- Ba4GeTeI2 (P2/m), neutral barium vacancy (V_Ba) (next to 2 Ge, 3 I and 1 Te), supercell size: 32 atoms: TM (remark: doubtful: the run may have ended in a false, metastable or unconverged electronic or spin state) theoretical gap between filled and empty levels 0.000 eV
- Sb4STe5, arsenic incorporated on the tellurium sublattice (As_Te) (site 3 of 3) in a sheet, site fraction 1/10: HISS theoretical widest gap near the Fermi level 0.617 eV, theoretical gap between filled and empty levels 0.000 eV
- In7P2As2Sb3 (I-4m2), neutral Sb vacancy (site 2 of 2), 28-atom cell, from the pure elements: PET-OMat-S (machine-learned potential) formation energy 1.77 eV
- TlO3Cl (R3m), (11-20) surface, 11.9 Å film: DFT (PBEsol) ionization energy 6.76 eV
- Cu2Al2STe3 (C2): DFT (r2SCAN) lattice constant a 12.92 Å, lattice constant b 5.850 Å, lattice constant c 5.859 Å, density 4.981 g/cm³, mean distance to the nearest neighbour 2.414 Å, β of the conventional cell 116.2 °
- (11-20)-oriented Hf3ZrC2N2 surface (R3m), film thickness 4.8 Å: HISS density of states within about 0.2 eV of the Fermi level 0.207 states/eV per atom
- Ga6Al2PNAs6 (Amm2): GFN1-xTB (tight binding) longitudinal speed of sound in a polycrystal 4.765 km/s, transverse speed of sound in a polycrystal 2.648 km/s, elastic Debye temperature 315.4 K
- (101)-oriented Mg2TiAu3 surface (P4/mmm), film thickness 12.1 Å: DFT (r2SCAN) mean distance to the nearest neighbour 2.772 Å, distance between the film's outermost nuclei 11.26 Å, shortest distance between two atoms 2.711 Å
- TiTaNb2C3 (R3m): r²SCAN+SOC density of states within about 0.2 eV of the Fermi level 0.457 states/eV per atom
- Zr2SnPtS8 (P-3m1), Rh substituting for Pt, 1 in 4: SevenNet-l3i5 (machine-learned potential) (remark: doubtful: it includes the strain energy of another functional's geometry) substitution energy -0.08 eV
- (11-20)-oriented GaAl3N2P2 surface (P3m1), film thickness 3.5 Å: DFT (r2SCAN) electron affinity 2.99 eV
- lanthanum orthotantalate (Cmc21), scandium incorporated on the tantalum sublattice (Sc_Ta), site fraction 1/4: DFT (PBEsol) net spin moment of the cell 1.997 μB, largest spin moment on one atom 0.586 μB
- MgAg3Ga3 (R-3): DFT (PBEsol) (remark: without LO-TO splitting) highest zone-center phonon 274 cm⁻¹
- TiW2Mn, slab cut parallel to the (110) plane, ≈9 Å thick, Ti → Nb substitution at the outermost Ti sites: DFT (r2SCAN) magnetic moment 0.33 μB per atom
- (110)-oriented IrIn3 surface (Pnma), film thickness 11.1 Å: DFT (PBEsol) surface energy 0.96 J/m²
- (11-20)-oriented PtAu3 surface (P-6m2), film thickness 4.2 Å: hybrid DFT (HSE06) (remark: doubtful: it includes the strain energy of another functional's geometry) surface energy 1.28 J/m²